Simulation summary

[r2SCAN] DyCr2Ge2 (I4/mmm): net magnetisation without the 4f contribution = 0.00 μB per formula unit
[r2SCAN] Mg6Ir2Cu (P-3m1): ħω_p (intraband, unscreened) = 4.77 eV, minimum unscreened ħω_p over polarizations = 4.31 eV, lowest plasmon energy = 13.88 eV, −Re(ε)/Im(ε) at a wavelength of 633 nm = 0.25, solar absorptivity of the opaque material = 36 %, daylight transmission at 10 nm thickness = 29 %
[r2SCAN] Pd2Pt3Ga8 (Cmmm): dNN(Pd–Ga) = 2.50 angstrom, dNN(Pt–Ga) = 2.60 angstrom
[r²SCAN+rVV10] Ba7AsS5 (Cmcm): electron population outside the atomic regions per formula unit = 0.13
[r²SCAN+U] MgFeP2O7 (P-1): bulk modulus B = 114 GPa
[r²SCAN+U] Cu5Cr2O10 (P-1): normalized volume derivative of the magnetic moment, (V/M)(dM/dV) = -1.45, inverse volume compressibility = 60.6 GPa
[r²SCAN+U] Ra4LaMn3O12 (R-3m): dNN(Mn–O) = 1.83 angstrom, dNN(La–O) = 2.34 angstrom, dNN(Ra–O) = 2.93 angstrom
[r2SCAN] BaGa3Sn (I4mm): density of states at the Fermi level with spin-orbit coupling = 0.23 per eV per atom